Simulation summary

## EuAgP (space group P6₃/mmc)
r²SCAN results
compression modulus: 66 GPa

## Rb4Pb2Ti3O7 (space group P-1), no spin
r2SCAN+rVV10 results
compression modulus: 27 GPa

## Na₂B₃ (space group I4/mmm)
r2SCAN+rVV10 results
compression modulus: 54 GPa

## PdWO4 (space group C2/c)
r²SCAN results
compression modulus: 60 GPa